Calculated properties

Compound; Symmetry; System; Functional; Remark; Result
CuSe4Ta4Te4; I-4m2; point defect W_Ta, substitution level 1/8; DFT (r2SCAN); -; DOS within ~0.4 eV of E_F 0.492 states/eV per atom
BiInRh; F-43m; point defect Cu_Rh, substitution level 1/8; DFT (r2SCAN); -; DOS within ~0.4 eV of E_F 0.402 states/eV per atom
ScSi2; C2/c; W substituting for Sc, 1 in 16; DFT (r2SCAN); -; DOS within ~0.4 eV of E_F 0.340 states/eV per atom
CaGaRh2Si; I4mm; point defect As_Si, substitution level 1/5; BEEF-vdW; -; DOS within ~0.4 eV of E_F 0.392 states/eV per atom
Bi2Ni; Pa-3; point defect Pb_Bi, substitution level 1/16; r2SCAN+SOC; -; DOS within ~0.4 eV of E_F 0.558 states/eV per atom
CrGaPd14; P4/mmm; point defect B_i⁰, periodic cell with 32 atoms; N12; doubtful: the run may have ended in a false, metastable or unconverged electronic or spin state; "DOS within ~0.4 eV of E_F 1.242 states/eV per atom; total spin moment per cell 0.003 μ_B; largest on-site spin moment 0.000 μ_B"
As2Te5; C2/m; neutral Te interstitial, 35-atom cell; rVV10; -; DOS within ~0.4 eV of E_F 0.316 states/eV per atom
Ag5Pt; P4/mmm; point defect v_Ag⁰ (site 3 of 3), periodic cell with 24 atoms; HSE12s; -; DOS within ~0.4 eV of E_F 0.267 states/eV per atom
L12 CuPd3; -; point defect Cd_Cu, substitution level 1/8; DFT-PBEsol; -; DOS within ~0.4 eV of E_F 0.926 states/eV per atom
Cu7Rh; Fm-3m; point defect v_Cu⁰ (next to 12 Cu), periodic cell with 32 atoms; hybrid DFT (HSE06); doubtful: the k-mesh, or the interpolation on it, may be too coarse; DOS within ~0.4 eV of E_F 0.311 states/eV per atom
Au2CNV4; P-3m1; point defect B_C, substitution level 1/4; DFT (r2SCAN); -; DOS within ~0.4 eV of E_F 0.661 states/eV per atom
Cr3Si-type Mo3Pt; -; point defect Sn_Pt, substitution level 1/8; DFT-PBEsol; -; DOS within ~0.4 eV of E_F 0.915 states/eV per atom
Cu2GaPt9; P4/mmm; point defect v_Cu⁰, periodic cell with 48 atoms; DFT (r2SCAN); -; DOS within ~0.4 eV of E_F 0.769 states/eV per atom
AuMg4PdPt2; R-3m; point defect Ag_Pt, substitution level 1/8; hybrid DFT (HSE06); -; DOS within ~0.4 eV of E_F 0.274 states/eV per atom
Fe2MnNZn; P4/mmm; -; HSEsol; -; "DOS within ~0.4 eV of E_F 0.259 states/eV per atom; spin polarization near the Fermi level -54.37 %; largest on-site spin moment 3.436 μ_B"
N5V2W3; P-6m2; -; OFR2; -; DOS within ~0.4 eV of E_F 0.396 states/eV per atom
HfZn5Zr4; P4/mmm; -; BEEF-vdW; -; DOS within ~0.4 eV of E_F 0.518 states/eV per atom
CaF2-type nickel disilicide; -; point defect In_Ni, substitution level 1/16; BEEF-vdW; doubtful; DOS within ~0.4 eV of E_F 0.357 states/eV per atom
In3SbSe2; I4/mmm; point defect Sb_In⁰ (next to 1 Sb and 5 Se), periodic cell with 30 atoms; hybrid DFT (HSE06); -; DOS within ~0.4 eV of E_F 0.269 states/eV per atom
As2HfNi2; P-3m1; point defect Cu_Ni, substitution level 1/12; v2-sregTM; -; DOS within ~0.4 eV of E_F 0.574 states/eV per atom
C2GeSi2Sn; P6_3mc; -; hybrid DFT (HSE06); doubtful; DOS within ~0.4 eV of E_F 0.080 states/eV per atom
CuNi2PdSc4; R-3m; point defect Zn_Pd, substitution level 1/4; HSE12s; -; DOS within ~0.4 eV of E_F 0.535 states/eV per atom
BaCaN4; C2; -; r2SCAN+SOC; -; DOS within ~0.4 eV of E_F 0.469 states/eV per atom
TaV2W3; P4/mmm; point defect Mo_W (next to 8 V and 6 W), substitution level 1/12; r2SCAN-L; -; DOS within ~0.4 eV of E_F 0.854 states/eV per atom
YZrSe3; P-1; neutral Y vacancy, 30-atom cell; DFT-PBEsol; -; DOS within ~0.4 eV of E_F 0.365 states/eV per atom
NbSi4Ti; C2/m; point defect v_Si⁰ (next to 1 Nb, 4 Si and 3 Ti), periodic cell with 36 atoms; WC; -; DOS within ~0.4 eV of E_F 0.354 states/eV per atom
As3GeIr4La2; P-4m2; point defect Ga_Ge, substitution level 1/4; HISS; -; DOS within ~0.4 eV of E_F 0.332 states/eV per atom
Sc2YZn; P4/mmm; point defect Y_Zn⁰, periodic cell with 32 atoms; r2SCAN+SOC; -; DOS within ~0.4 eV of E_F 1.184 states/eV per atom
copper germanium telluride; P1; point defect v_Ge⁰ (site 1 of 4), periodic cell with 24 atoms; DFT (r2SCAN); -; DOS within ~0.4 eV of E_F 0.455 states/eV per atom
Hf10Pd5Pt; Cm; well-separated dopants; r2SCAN+rVV10; -; DOS within ~0.4 eV of E_F 0.697 states/eV per atom
AgLa2Si3; Fmmm; point defect Ba_La (next to 4 Ag and 8 Si), substitution level 1/8; DFT (r2SCAN); -; DOS within ~0.4 eV of E_F 0.421 states/eV per atom
Ga2Sc5Te; Fmmm; -; r2SCAN-L; -; DOS within ~0.4 eV of E_F 1.165 states/eV per atom